DFT results

Within PBEsol, a SrTiO3-based perovskite alloy with 3 La on the Sr sublattice and 3 Al on the Ti sublattice per 8 formula units (one quasi-random cell, stress-free) (remark: not checked against measurements) is found to have an E − 0.625 E(perovskite SrTiO3) − 0.375 E(perovskite LaAlO3) of 34.0 meV per formula unit.